Computed values

LDA gives Ba/W co-substituted Pca2₁ HfO2 (Ba on 6.25% of cation sites, W on 6.25% of cation sites) (zero pressure, single Hf28Ba2W2O64 SQS realization, lowest switching path found with all atoms free to move independently, 32 f.u.) (remark: not checked against measurements; the path passes a structure below both polar states; the saddle is unconfirmed) a transition-state energy for polarization switching, relative to the initial polar state of 13.3 meV per formula unit.